Simulation summary

When an O atom (bonded to 4 In; 2.67 Å from the defect) at an O vacancy (charge 0; the missing O was bonded to 3 In; nearest metals In at 1.7 Å, In at 1.8 Å, In at 2.8 Å, In at 3.3 Å and In at 3.7 Å) in amorphous indium zinc oxide with an atomic In:Zn ratio of 2:1 is calculated with r2SCAN meta-GGA (remark: such values missed their lab check; a learned potential made the glass; the sign means little, as η is near 1), the electric quadrupole coupling constant C_Q of the O-17 nucleus is 1.51 MHz and the quadrupolar asymmetry parameter η_Q is 0.93.
When vacancy-trapped iodine in Cu (space group Fm3̄m) (vacancies in equilibrium, under 1 bar each of HI and H2, if no compound forms) is calculated with RPBE on rescaled r2SCAN geometries (remark: not checked against measurements), the log₁₀ c_eq (dissolved I atoms per host atom, T = 100 °C) is -44.6, the log₁₀ c_eq (dissolved I atoms per host atom, T = 400 °C) is -27.0 and the log₁₀ c_eq (dissolved I atoms per host atom, T = 800 °C) is -18.7.
We ran RPBE on r2SCAN+rVV10 geometries on one Rh atom on free-standing monolayer 1H-MoS2 with one S vacancy in the upper face (remark: the same calculation in r2SCAN+rVV10 missed its lab check) and found that its E_bind at the most favourable binding site, free-atom reference, positive when bound is 3.88 eV, its relative energy of the permeation transition state (reference: isolated atom) is 1.11 eV, its energy of the lowest-energy site referenced to the adatom on the pristine sheet is -1.53 eV and its transition-state energy for passing through the sheet, relative to an adatom on the pristine sheet is 3.46 eV.
We ran BEEF-vdW on rev-vdW-DF2 geometries on an ordered monolayer of the phosphonic acid C12H27O3P (R-PO(OH)2 → RPO3H* + ½ H2, R = dodecyl) on bare Ir(111) (3.93 molecules per nm², 1 per cell) (remark: not checked against measurements) and found that its Φ_bare is 5.71 eV.